First-principles data

- CuAu-ordered AlGaN$_2$, -3% uniaxial strain along [001]: hybrid DFT (HSE06) calculated E$_g$^dir 4.247 eV
- orthorhombic GaFe$_5$La in Pnma: DFT-PBE enthalpy of formation -0.03 eV atom⁻¹